| Crystal | Case | Functional | Remark | Thermodynamic threshold (T = 0 K) [eV] |
|---|---|---|---|---|
| gas-phase dissociative electron attachment e⁻ + EtC≡CEt → CH3CHCCCH2CH3 + H⁻ | parent molecule: 3-hexyne | PBE0-D3(BJ)//ωB97X-D3(BJ) | not checked against measurements | 2.90 |